PBEsol predicts that tetragonal NbZr4C4 (I4/m) has a C33 of 404.0 GPa, a C44 of 111.6 GPa, a Poisson's ratio (Hill) of 0.230, a longitudinal sound velocity vl (polycrystalline) of 7.509 km s⁻¹, a transverse acoustic velocity vT in polycrystalline form of 4.445 km s⁻¹ and a Debye temperature derived from elastic moduli of 612.3 K.

PBEsol predicts that Ti2V2Si4As3P (I4mm) has a C33 of 324.9 GPa, a C44 of 107.4 GPa, a Poisson's ratio (Hill) of 0.195, a longitudinal sound velocity vl (polycrystalline) of 7.540 km s⁻¹, a transverse acoustic velocity vT in polycrystalline form of 4.641 km s⁻¹ and a Debye temperature derived from elastic moduli of 626.7 K.

PBEsol predicts that tetragonal ScCd2CuTe4 (I-42m) (cell parameters taken from CuCd2GaTe4) has a C33 of 65.67 GPa, a C44 of 11.56 GPa, a Poisson's ratio (Hill) of 0.429, a longitudinal sound velocity vl (polycrystalline) of 3.444 km s⁻¹, a transverse acoustic velocity vT in polycrystalline form of 1.214 km s⁻¹ and a Debye temperature derived from elastic moduli of 131.9 K.

r2SCAN+D3(BJ) predicts that Ti2PtS6 (P-3m1) has a C33 of 40.16 GPa, a C44 of 16.20 GPa and a Poisson's ratio (Hill) of 0.222.